DFT results

## WMo2STeSe4 (Cm)
HSE12 results
remark: doubtful: it includes the strain energy of another functional's geometry
energy of mixing from WMo2SSe5 and WMo2STe5 in the Cm structure: 8.389 meV/atom